First-principles data

Crystal & Symmetry & Case & Method & Remark & Result \\
\hline
CuAu-ordered AlGaAs2 & - & -1.5% equibiaxial strain in (001), other strain components zero & PBE & - & harmonic average of the effective mass of holes over crystal directions 0.153 m_0; E_strain 5.273 meV/atom; average of the two in-plane principal stresses (tension taken as positive) -2.374 GPa \\
tetragonal MgSnPbS3 & I4mm & - & PBE & - & harmonic average of the effective mass of holes over crystal directions 0.188 m_0 \\
GeSi5N8 & I-4 & -1.5% uniaxial strain along [110] & GFN1-xTB (tight binding) & doubtful & harmonic average of the effective mass of holes over crystal directions 2.080 m_0 \\
trigonal Ga2BP3 & P3m1 & - & r²SCAN & - & harmonic average of the effective mass of holes over crystal directions 0.243 m_0; G_H 66.85 GPa; Hill-averaged Young's modulus 165.2 GPa; C11 186.6 GPa; C12 58.12 GPa \\
Ca2MgZn3O6 & R3 & - & PBE & doubtful & harmonic average of the effective mass of holes over crystal directions 0.912 m_0 \\
AlBiFe2O6 & R3 & - & PBEsol & - & harmonic average of the effective mass of holes over crystal directions 1.529 m_0; maximum spin magnetic moment on a single atom 3.642 μB \\
hexagonal lithium zinc antimonide & - & at 3 gigapascals & r²SCAN & - & harmonic average of the effective mass of holes over crystal directions 0.185 m_0 \\
trigonal InBN2 & P3m1 & - & WC & - & harmonic average of the effective mass of holes over crystal directions 0.379 m_0 \\